At the ensemble Monte Carlo (on r²SCAN's valleys corrected by HSE06, with an input set by hand) level, ordered Mg0.75Cd0.25Se (space group P-43m, no. 215) (bands: hse06, direction: fastest, kelvin: 300, field: 100, length: 50, screening: 0.131) (remark: with an input chosen by hand) shows an average electron velocity over the first 50 nm at 100 kV/cm of 1.45 10⁷ cm/s and a μe along the field (Monte Carlo) of 220 cm² V⁻¹ s⁻¹. According to ensemble Monte Carlo (on r²SCAN's valleys corrected by HSE06, with an input set by hand), chalcopyrite CuAlS2 (bands: hse06, direction: fastest, kelvin: 300, field: 100, length: 50, height: 0.83) (remark: with an input chosen by hand) has an average electron velocity over the first 50 nm at 100 kV/cm of 1.49 10⁷ cm/s and a μe along the field (Monte Carlo) of 450 cm² V⁻¹ s⁻¹.